Calculated properties

hybrid DFT (HSE06) predicts that TiMo₂TaSi₄ (Pmm2, orthorhombic) (-2.4% biaxial strain in the (100) plane) (remark: doubtful) has a density of states within about 0.2 eV of the Fermi level of 0.290 states/eV per atom.

hybrid DFT (HSE06) gives ZrPd7 (Fm-3m) (at 3 GPa) a density of states within about 0.2 eV of the Fermi level of 0.331 states/eV per atom.

AM05 predicts that NiAuPd₃Al (P6̄m2, hexagonal) has a density of states within about 0.2 eV of the Fermi level of 0.498 states/eV per atom.

DFT (LDA) gives Ba2AgPd3Al4 (P-4m2) a density of states within about 0.2 eV of the Fermi level of 0.610 states/eV per atom.